{"formula": "Ca2TiPt4Si3", "sg": "P-4m2", "xc": "DFT (r2SCAN)", "bare intraband plasma frequency ħω_p [eV]": 3.00, "lowest unscreened intraband plasma energy over electric-field directions [eV]": 2.41, "energy of the lowest-lying plasmon [eV]": 16.67, "solar absorptance αs (opaque) [%]": 47, "T_lum (film thickness 10 nm) [%]": 29, "width of the energy range where the principal components of Re ε differ in sign [eV]": 0.00}
{"formula": "VWRu", "sg": "P4/nmm", "xc": "DFT (r2SCAN)", "width of the energy range where the principal components of Re ε differ in sign [eV]": 0.00, "mean imaginary part of the interband dielectric function from 800 to 2500 nm": 64}
{"formula": "C9H7BrCuN3O2", "sg": "P-1", "xc": "r2SCAN+rVV10", "number of electrons in occupied 2p states per N atom": 3.0, "centre of gravity of the occupied N 2p states with respect to the top of the valence band [eV]": -6.17, "number of electrons in occupied 1s states per H atom": 0.6, "centre of gravity of the occupied H 1s states with respect to the top of the valence band [eV]": -7.80, "number of electrons in occupied 4p states per Br atom": 5.6, "centre of gravity of the occupied Br 4p states with respect to the top of the valence band [eV]": -3.49}
{"formula": "Ag5Te3", "sg": "I4/mcm", "xc": "r2SCAN+rVV10", "plasma frequency ωp [eV]": 2.98, "√⟨v_F²⟩ [×10⁵ m/s]": 7.03, "resistivity–mean free path product (ρλ) [×10⁻¹⁶ Ω m²]": 42.1, "minimum unscreened plasma frequency [eV]": 2.49, "largest principal value of ωp [eV]": 3.76, "ρ0λ along the best axis [×10⁻¹⁶ Ω m²]": 30.2}
{"formula": "Rb3V2F7", "sg": "I4/mmm", "xc": "r2SCAN+U", "energy above the convex hull [meV atom⁻¹]": 0.0, "ρ [g/cm³]": 4.20}
{"formula": "MgZrGa2", "sg": "P4/mmm", "xc": "DFT (r2SCAN)", "volume [Å³ per atom]": 18}
{"formula": "Zr3PdZn8", "sg": "R3m", "xc": "DFT (r2SCAN)", "main component Vzz of the EFG tensor at Pd [×10²¹ V/m²]": 0.98, "Pd-site field-gradient asymmetry parameter": 0.00, "absolute value of the nuclear quadrupole coupling constant of palladium [MHz]": 15.7, "highest NQR transition frequency for Pd [MHz]": 4.71}
{"formula": "MgOsO4", "sg": "Cmmm", "xc": "DFT (r2SCAN)", "splitting of the top two valence bands [eV]": 1.72}
{"formula": "PrPdI", "sg": "P-3m1", "xc": "r2SCAN+rVV10", "density of states effective mass for electrons [m_0]": 5.1, "NC (300 K) [per cm³]": 2.9e+20, "spacing of the two lowest CBs [eV]": 0.25, "hole eff. mass [m_0]": 1.2, "effective hole mass for density of states calculations [m_0]": 1.9, "300 K effective density of valence-band states NV [per cm³]": 6.8e+19}
{"formula": "Cd4GeSe6", "sg": "Cc", "xc": "r2SCAN+rVV10", "hole effective mass mh* at 7° from [100] [m_0]": 0.62, "b-axis hole mass mh,b [m_0]": 1.1, "hole effective mass mh* at 7° from the (001) normal [m_0]": 2.3}
{"formula": "Hf3NbAl2", "sg": "P-3m1", "xc": "DFT (r2SCAN)", "E_form [eV atom⁻¹]": -0.3}
{"formula": "Ba4CaZr5O15", "sg": "P4/m", "xc": "DFT (r2SCAN)", "volume [Å³ per atom]": 15}
{"formula": "AcTiTaO6", "sg": "C2", "xc": "DFT (r2SCAN)", "density of states effective mass for electrons [m_0]": 6.7, "NC (300 K) [per cm³]": 4.3e+20, "spacing of the two lowest CBs [eV]": 0.00, "hole eff. mass [m_0]": 3.5, "effective hole mass for density of states calculations [m_0]": 6.0, "300 K effective density of valence-band states NV [per cm³]": 3.7e+20}
{"formula": "K3PaSn2Te6", "sg": "C2/m", "xc": "r2SCAN+rVV10", "main component Vzz of the EFG tensor at Pa [×10²¹ V/m²]": 10.5, "Pa-site field-gradient asymmetry parameter": 0.07, "main component Vzz of the EFG tensor at Sn [×10²¹ V/m²]": -1.87, "Sn-site field-gradient asymmetry parameter": 0.07}
{"formula": "CaAsP", "sg": "C2", "xc": "DFT (r2SCAN)", "band gap pressure coefficient [meV/GPa]": -42.6, "calculated change in band gap per unit volumetric strain [eV]": 1.77, "calculated direct band gap deformation potential ∂Eg,dir/∂ln V [eV]": 0.89, "inverse volume compressibility [GPa]": 41.6}
{"formula": "SrCo2Si", "sg": "R-3m", "xc": "DFT (r2SCAN)", "remark": "metallic, and in good metals electrons carry most of the heat", "ratio of bulk modulus to shear modulus": 2.30, "longitudinal sound velocity [km s⁻¹]": 5.19, "transverse sound velocity [km s⁻¹]": 2.73, "vm [km s⁻¹]": 3.05, "characteristic Debye temperature Θ [K]": 338, "theoretical minimum κL [W/m-K]": 0.82}
{"formula": "Ba3Pt2Ga4", "sg": "C2/m", "xc": "DFT (r2SCAN)", "R at λ = 450 nm [%]": 43, "R at λ = 550 nm [%]": 49, "R at λ = 633 nm [%]": 53, "R at λ = 650 nm [%]": 54}
{"formula": "CaPt3In2", "sg": "P6/mmm", "xc": "DFT (r2SCAN)", "N(EF) [per eV per atom]": 0.29}
{"formula": "Fr2RbLaF6", "sg": "Fm-3m", "xc": "r2SCAN shifted to the HSE06 gap", "refractive index in the long-wavelength limit": 1.50, "ε∞": 2.25, "index of refraction at 589 nm": 1.51, "reciprocal dispersive power": 79, "lowest photon energy with direct absorption coefficient α_dir ≥ 1 μm⁻¹ [eV]": 8.00, "calculated energy difference ΔE (absorption onset minus band gap) [eV]": 0.59}
{"formula": "Zr5Ga2Sn2", "sg": "Cmce", "xc": "DFT (r2SCAN)", "Ga–Ga nearest-neighbor distance [angstrom]": 2.63, "closest Zr–Ga contact distance [angstrom]": 2.76, "closest Zr–Sn contact distance [angstrom]": 2.94}
{"formula": "Mn2PdPt", "sg": "I4/mmm", "xc": "DFT (r2SCAN)", "bulk modulus B [GPa]": 162}
{"formula": "LiFe2F6", "sg": "P42/mnm", "xc": "r2SCAN+U", "band gap pressure coefficient [meV/GPa]": 22.3, "calculated change in band gap per unit volumetric strain [eV]": -1.96, "calculated direct band gap deformation potential ∂Eg,dir/∂ln V [eV]": -2.01, "log-log slope of magnetic moment versus volume": 0.02, "inverse volume compressibility [GPa]": 88.1}
{"formula": "RbCrP2Se6S", "sg": "C2", "xc": "r2SCAN+rVV10", "energy above the convex hull [meV atom⁻¹]": 4, "E_coh per atom [eV atom⁻¹]": 3.37, "ρ [g/cm³]": 3.96}
{"formula": "Sc8GeSe4S3", "sg": "R-3m", "xc": "DFT (r2SCAN)", "calculated energy gap [eV]": 0.0}
{"formula": "Zr(Se2O5)(SeO4)", "sg": "Cc", "xc": "DFT (r2SCAN)", "average Bader charge of Zr [e]": 2.78, "average Bader charge of Se [e]": 2.46, "average Bader charge of O [e]": -1.13}
{"formula": "SrPtGeO6", "sg": "P-31c", "xc": "DFT (r2SCAN)", "closest Ge–O contact distance [angstrom]": 1.89, "closest Pt–O contact distance [angstrom]": 1.95, "closest Sr–O contact distance [angstrom]": 2.52}
{"formula": "YbCo4P12", "sg": "Im-3", "xc": "DFT (r2SCAN)", "shear modulus μ [GPa]": 113, "elastic modulus (E) [GPa]": 271, "negative ratio of transverse to axial strain": 0.20, "ρ [g/cm³]": 5.55, "inverse volume compressibility [GPa]": 149, "universal anisotropic index": 0.04}
{"formula": "ordered FeAs0.5P1.5", "sg": "Pm", "xc": "r2SCAN + SOC", "SOC-induced valence-band spin splitting [meV]": 28, "spin splitting ΔCB [meV]": 4}
{"formula": "YScNiIr", "sg": "F-43m", "xc": "DFT (r2SCAN)", "CIELAB lightness L*": 69, "CIE 1976 a* coordinate": 9, "b*": 7, "chroma C*": 11}
{"formula": "UCo2Ge2", "sg": "I4/mmm", "xc": "DFT (r2SCAN)", "mean imaginary part of the interband dielectric function from 800 to 2500 nm": 24}
{"formula": "NaAc4AuO8", "sg": "Cmmm", "xc": "hybrid DFT (HSE06)", "calculated energy gap [eV]": 3.4}
{"formula": "Fe3Pt7", "sg": "C2/m", "xc": "DFT (r2SCAN)", "unsigned on-site spin magnetic moment (Fe, w/ SOC) [μ_B]": 3.40, "net spin magnetic moment including spin–orbit interaction [μB per formula unit]": 11.99}